rev-vdW-DF2 run on AlH3(N(CH3)3) on the Al/Ni termination of NiAl(110) finished: closest Al(ads)–Ni(surf) contact = 2.43 Å, shortest aluminum-aluminum bond from adsorbate to surface = 2.85 Å, closest H(ads)–Ni(surf) contact = 1.56 Å, length of the Al–N bond in the adsorbed state = 2.10 Å, longest C-N bond length in the adsorbate = 1.49 Å, longest Al-H bond length in the adsorbate = 1.84 Å